{"formula": "melt-quenched amorphous InGaZnO4 (quench rate 270 K/ps)", "case": "O atom (bonded to 1 In, 1 Ga and 1 Zn; 3.89 Å from the defect) at an O vacancy with one H 2.3 Å away (charge -1; as H on metal; the missing O was bonded to 2 In and 2 Zn; the metals nearest to the vacant site are Zn at 1.6 Å, In at 1.8 Å, Zn at 1.9 Å, In at 2.3 Å and Ga at 3.4 Å)", "xc": "HSE06 on r2SCAN geometries", "remark": "such values missed their lab check; a learned potential made the glass; it may ionize in a larger cell; metals trap two of the electrons, and in HSE06 such forms are almost never as stable as charge +1; the sign means little, as η is near 1", "quadrupole coupling C_Q of ¹⁷O [MHz]": -5.08}
{"formula": "non-crystalline In-Zn oxide of metal composition In:Zn = 1:3", "case": "O atom (bonded to 2 In and 2 Zn; 3.79 Å from the defect) at an O vacancy holding one H (charge +1; as H on metal; the missing O was bonded to 1 In and 3 Zn; nearest metals Zn at 2.0 Å, Zn at 2.1 Å, In at 2.4 Å, Zn at 2.8 Å and Zn at 3.4 Å)", "xc": "r²SCAN", "remark": "such values missed their lab check; a learned potential made the glass", "quadrupole coupling C_Q of ¹⁷O [MHz]": 1.18, "field-gradient asymmetry η": 0.16}
{"formula": "amorphous Ga-Zn oxide (Ga:Zn = 1:1)", "case": "O atom (bonded to 3 Ga and 1 Zn; to 2 Ga and 1 Zn without the defect; 3.81 Å from the defect) at interstitial H (charge -1; as a hydroxyl; nearest metals Zn at 2.2 Å, Zn at 2.3 Å, Ga at 2.4 Å, Ga at 2.5 Å and Zn at 2.6 Å)", "xc": "HSE06 on r2SCAN geometries", "remark": "such values missed their lab check; a learned potential made the glass; metals trap two of the electrons; includes a lasting rearrangement of the glass", "quadrupole coupling C_Q of ¹⁷O [MHz]": 3.99}
{"formula": "non-crystalline Ga-Zn oxide of metal composition Ga:Zn = 5:1", "case": "O atom (bonded to 3 Ga; 3.06 Å from the defect) at an O vacancy with one H 2.4 Å away (charge -1; as H on metal; the missing O was bonded to 2 Ga and 1 Zn; the metals nearest to the vacant site are Ga at 1.5 Å, Zn at 1.7 Å, Ga at 2.1 Å, Ga at 2.6 Å and Ga at 2.9 Å)", "xc": "r²SCAN", "remark": "such values missed their lab check; a learned potential made the glass; metals trap two of the electrons", "quadrupole coupling C_Q of ¹⁷O [MHz]": 5.60, "field-gradient asymmetry η": 0.19}
{"formula": "amorphous In-Zn oxide (In:Zn = 2:1)", "case": "O atom (bonded to 4 In; 3.69 Å from the defect) at an O vacancy holding two H (charge 0; as two H on metals; the missing O was bonded to 1 In and 2 Zn; nearest metals Zn at 2.0 Å, In at 2.1 Å, Zn at 2.3 Å, In at 3.4 Å and In at 3.4 Å)", "xc": "r²SCAN", "remark": "such values missed their lab check; a learned potential made the glass", "quadrupole coupling C_Q of ¹⁷O [MHz]": 2.68, "field-gradient asymmetry η": 0.55}
{"formula": "In-Ga-Zn oxide (amorphous, 1:2:1 metal atomic ratio)", "case": "O atom (bonded to 1 In and 3 Zn; 3.89 Å from the defect) at interstitial H (charge +1; as a hydroxyl; nearest metals Ga at 2.3 Å, In at 2.6 Å, Ga at 2.8 Å, Ga at 2.8 Å and Ga at 2.9 Å)", "xc": "LAK on r2SCAN geometries", "remark": "such values missed their lab check; a learned potential made the glass", "quadrupole coupling C_Q of ¹⁷O [MHz]": -2.37}
{"formula": "non-crystalline In-Ga oxide of metal composition In:Ga = 2:1", "case": "O atom (bonded to 3 In and 1 Ga at 1.90 to 2.26 Å), defect-free, quenched sample 6", "xc": "HSE06 on r2SCAN geometries", "remark": "such values missed their lab check; a learned potential made the glass", "quadrupole coupling C_Q of ¹⁷O [MHz]": 2.01}
{"formula": "amorphous In-Ga-Zn oxide (In:Ga:Zn = 5:1:6)", "case": "O atom (bonded to 1 In, 1 Ga and 2 Zn; 2.94 Å from the defect) at interstitial H (charge +1; as a hydroxyl; nearest metals Zn at 2.4 Å, Zn at 2.4 Å, In at 2.6 Å, Ga at 2.7 Å and In at 2.9 Å)", "xc": "r²SCAN", "remark": "such values missed their lab check; a learned potential made the glass; the sign means little, as η is near 1", "quadrupole coupling C_Q of ¹⁷O [MHz]": 1.70, "field-gradient asymmetry η": 0.95}
{"formula": "In-Ga-Zn oxide (amorphous, 1:4:1 metal atomic ratio)", "case": "O atom (bonded to 3 Ga; 3.43 Å from the defect) at an O vacancy holding one H (charge +1; as H on metal; the missing O was bonded to 2 Ga and 1 Zn; nearest metals Ga at 1.7 Å, Ga at 2.2 Å, Zn at 2.7 Å, Ga at 2.9 Å and Ga at 3.5 Å)", "xc": "HSE06 on r2SCAN geometries", "remark": "such values missed their lab check; a learned potential made the glass", "quadrupole coupling C_Q of ¹⁷O [MHz]": 5.22}
{"formula": "amorphous In-Ga oxide (In:Ga = 1:5)", "case": "O atom (neighbours Ga at 1.80 Å (which has 4 O), Ga at 1.93 Å (5 O), Ga at 1.93 Å (4 O); 3.21 Å from the defect) at interstitial H (charge -1; as H on metal; nearest metals Ga at 1.5 Å, Ga at 2.3 Å, Ga at 2.9 Å, Ga at 3.3 Å and In at 3.4 Å)", "xc": "HSE06 on r2SCAN geometries", "remark": "such values missed their lab check; a learned potential made the glass; usually not the lowest form at this charge", "quadrupole coupling C_Q of ¹⁷O [MHz]": 5.57, "field-gradient asymmetry η": 0.80}
{"formula": "amorphous In-Ga-Zn oxide (In:Ga:Zn = 1:3:6)", "case": "O atom (bonded to 2 Ga and 2 Zn; 3.71 Å from the defect) at interstitial H (charge +1; as a hydroxyl; nearest metals Ga at 2.4 Å, Ga at 2.5 Å, Zn at 2.6 Å, Zn at 2.7 Å and Ga at 2.9 Å)", "xc": "r²SCAN", "remark": "such values missed their lab check; a learned potential made the glass", "quadrupole coupling C_Q of ¹⁷O [MHz]": 3.85, "field-gradient asymmetry η": 0.49}
{"formula": "non-crystalline Ga-Zn oxide of metal composition Ga:Zn = 2:1", "case": "O atom (bonded to 2 Ga and 1 Zn; 3.06 Å from the defect) at an O vacancy (charge 0; the missing O was bonded to 2 Ga and 1 Zn; nearest metals Ga at 1.5 Å, Ga at 1.6 Å, Zn at 3.3 Å, Ga at 3.3 Å and Ga at 3.5 Å)", "xc": "r²SCAN", "remark": "such values missed their lab check; a learned potential made the glass", "quadrupole coupling C_Q of ¹⁷O [MHz]": 3.58, "field-gradient asymmetry η": 0.55}
{"formula": "non-crystalline In-Ga oxide of metal composition In:Ga = 1:1", "case": "O atom (bonded to 2 In and 1 Ga; 2.39 Å from the defect) at an O vacancy holding one H (charge -1; as H on metal; the missing O was bonded to 3 In and 1 Ga; nearest metals Ga at 1.5 Å, In at 2.4 Å, In at 2.4 Å, In at 2.5 Å and Ga at 3.6 Å)", "xc": "HSE06 on r2SCAN geometries", "remark": "such values missed their lab check; a learned potential made the glass; it may ionize in a larger cell; metals trap two of the electrons, and in HSE06 such forms are almost never as stable as charge +1", "quadrupole coupling C_Q of ¹⁷O [MHz]": 5.75}
{"formula": "amorphous In-Ga-Zn oxide (In:Ga:Zn = 3:1:1)", "case": "O atom (bonded to 3 In; 2.27 Å from the defect) at an O vacancy (charge +2; the missing O was bonded to 3 In and 1 Zn; nearest metals Zn at 2.1 Å, In at 2.3 Å, In at 2.4 Å, In at 2.6 Å and Ga at 3.8 Å)", "xc": "LAK on r2SCAN geometries", "remark": "such values missed their lab check; a learned potential made the glass", "quadrupole coupling C_Q of ¹⁷O [MHz]": 5.25}
{"formula": "amorphous In-Ga-Zn oxide (In:Ga:Zn = 3:2:1)", "case": "O atom (bonded to 3 In and 1 Ga at 2.07 to 2.27 Å), defect-free, quenched sample 7", "xc": "HSE06 on r2SCAN geometries", "remark": "such values missed their lab check; a learned potential made the glass", "quadrupole coupling C_Q of ¹⁷O [MHz]": 2.88}
{"formula": "Ga2O3 (amorphous)", "case": "O atom (bonded to 3 Ga at 1.83 to 2.01 Å) (the 3rd highest in coupling of 5 such), defect-free, quenched sample 6", "xc": "r²SCAN", "remark": "such values missed their lab check; a learned potential made the glass", "quadrupole coupling C_Q of ¹⁷O [MHz]": 5.72, "field-gradient asymmetry η": 0.14}